formula & case & method & remark & result \\
\hline
O-deficient site (V_O) with added S close to the a-Al2O3/a-InGaZnO4 interface & d_int = 0.4 Å (in a-Al2O3, from interface #2) & HSE06 hybrid DFT & one site in one model; not checked against measurements & binding energy of S relative to a free S atom (positive if bound), charge state 0 before and after binding 3.97 eV \\
V_O–S complex near the a-SiO2/a-InGaZnO4 interface, model 2 & d_int = 1.2 Å (in a-InGaZnO4, from interface #1) & HISS & one site in one model; includes a wider rearrangement of the stack; not checked against measurements & binding energy of S relative to a free S atom (positive if bound), charge state 0 before and after binding 5.22 eV; energy released on binding a free S atom, with the Fermi level at the conduction-band minimum of amorphous InGaZnO4 5.22 eV \\
an O vacancy with added S near the interface of amorphous HfO2 on amorphous In2O3 & 0.6 Å into the amorphous In2O3 from interface 1 & HSE06 hybrid DFT & one site in one model; a lower structure may be missing; the passivant doesn't stay bonded at the defect; not checked against measurements & energy required to remove the S atom to a free atom, with the Fermi level at the VBM of amorphous In2O3 5.80 eV; Eb(S) at EF = midgap of a-In2O3 (vs. free S atom, Eb > 0 means bound) 3.76 eV \\
Si4O5N2/Si(001) & Si dangling bond (backed by three Si, a centre of the Pb family) with added S near the interface, 0.9 Å on the silicon side of interface no. 1 & HSE06 hybrid DFT & one site in one model; the site was built around H, so may be tight; a lower structure may be missing; a nearby site is lower; a lower state of another sort isn't counted; not checked against measurements & binding energy of S relative to a free S atom (positive if bound), charge state -1 before and after binding 3.21 eV; S binding energy with respect to the isolated atom, Fermi energy at the conduction-band edge of Si (positive if binding is favourable) 3.21 eV \\
O-deficient site (V_O) with added S close to the a-Al2O3/a-InGa3Zn2O8 interface & d_int = 0.3 Å (in a-InGa3Zn2O8, from interface #1) & r2SCAN meta-GGA & one site in one model; includes a wider rearrangement of the stack; not checked against measurements & binding energy of S relative to a free S atom (positive if bound), charge state +1 before and after binding 2.71 eV \\
SiO2/Si(001) & Si dangling bond (backed by three Si, a model of the Pb1 centre) with added S near the interface, 0.7 Å on the silicon side of interface no. 2 & r2SCAN meta-GGA & one site in one model; the site was built around H, so may be tight; a lower structure may be missing; not checked against measurements & binding energy of S relative to a free S atom (positive if bound), charge state -1 before and after binding 3.80 eV; E_bind (isolated S atom reference, EF = EV + Eg/2 of Si, > 0 if bound) 3.49 eV; S binding energy with respect to the isolated atom, Fermi energy at the conduction-band edge of Si (positive if binding is favourable) 3.80 eV \\